Simulation summary

r²SCAN predicts that Zn2SnO4 (P4122) with 6.25% Sb substitution for Zn (1.5×10²¹ cm⁻³) (periodic array of neutral dopants, site beside 4 O, at the undoped r2SCAN lattice, site symmetry 2, no spin-orbit coupling) (remark: the same calculation in HSE06 missed its lab check) has an optical effective mass of the conduction electrons of 0.540 mₑ and an ω_p (unscreened) of 1.99 eV.

r²SCAN gives selenium-doped cubic BN (space group F-43m), 6.25% N-site substitution, 5.3×10²¹ cm⁻³ (periodic array of neutral dopants, at the undoped r2SCAN lattice, no spin-orbit coupling) (remark: the same calculation in HSE06 missed its lab check) an optical effective mass of the conduction electrons of 0.485 mₑ and an ω_p (unscreened) of 3.89 eV.

TASK on r²SCAN geometries predicts that In-doped MgZnO2 (Pmc2₁), 12.5% In_Mg, 2.6×10²¹ cm⁻³ (ordered alloy, periodic array of neutral dopants, at the undoped r2SCAN lattice, no spin-orbit coupling) (remark: the same calculation in HSE06 missed its lab check; the mass is rough, as the band is strongly mixed) has an optical effective mass of the conduction electrons of 0.696 mₑ and an ω_p (unscreened) of 2.29 eV.

TASK on r²SCAN geometries gives In-doped MgZnO2 (Pmc2₁), 6.25% In_Mg, 1.3×10²¹ cm⁻³ (ordered alloy, periodic array of neutral dopants, at the undoped r2SCAN lattice, no spin-orbit coupling) (remark: the same calculation in HSE06 missed its lab check; the mass is rough, as the band is strongly mixed) an optical effective mass of the conduction electrons of 0.577 mₑ and an ω_p (unscreened) of 1.78 eV.

LAK on r²SCAN geometries gives GaN (P63mc) with Cl on 2.78% of the N sites (1.2×10²¹ cm⁻³) (periodic array of neutral dopants, at the undoped r2SCAN lattice, no spin-orbit coupling) (remark: the same calculation in HSE06 missed its lab check) an optical effective mass of the conduction electrons of 0.636 mₑ and an ω_p (unscreened) of 2.30 eV.

HSE06 on r²SCAN geometries gives InAlP2 (space group P-4m2) with 12.5% of the In atoms replaced by Si (1.4×10²¹ cm⁻³) (ordered alloy, periodic array of neutral dopants, at the undoped r2SCAN lattice, no spin-orbit coupling) (remark: this method missed its lab check; the sampled k-points may miss some valleys) an optical effective mass of the conduction electrons of 0.432 mₑ and an ω_p (unscreened) of 2.08 eV.

r²SCAN on r²SCAN+rVV10 geometries predicts that Br_Se-substituted γ-InSe (R3m) at an Br fraction of 2% on the Se site, 3.4×10²⁰ cm⁻³ (bulk layered crystal, periodic array of neutral dopants, site beside 3 In (in its layer's upper half, along z), at the undoped r2SCAN+rVV10 lattice, site symmetry 3m, no spin-orbit coupling) (remark: the same calculation in HSE06 missed its lab check; another form is close in energy, and other methods may prefer it; the sampled k-points may miss some valleys) has an optical effective mass of the conduction electrons of 0.331 mₑ and an ω_p (unscreened) of 1.19 eV.

TASK on r²SCAN geometries gives BAs (F-43m) with a substitutional silicon concentration of 2.3×10²¹ cm⁻³ (6.25% of the boron sublattice) (periodic array of neutral dopants, at the undoped r2SCAN lattice, no spin-orbit coupling) (remark: the same calculation in HSE06 missed its lab check) an optical effective mass of the conduction electrons of 0.390 mₑ and an ω_p (unscreened) of 2.84 eV.